initially bare Al(111), after adsorbing 7.3 S per nm², 0.83 nm² cell
functional: r2SCAN+rVV10
remark: a rebuilt layer, which a real surface needn't reach
mean QTAIM (Bader) atomic charge of surface Al in the modified surface, 1 added S attached: 0.41 e
starting mean length of the surviving Al–Al back bonds at surface Al to which 1 added S will be bonded: 2.834 Å
mean bond distance from surface Al carrying 1 added S to its back-bonded Al neighbours, intact bonds, after modification: 2.845 Å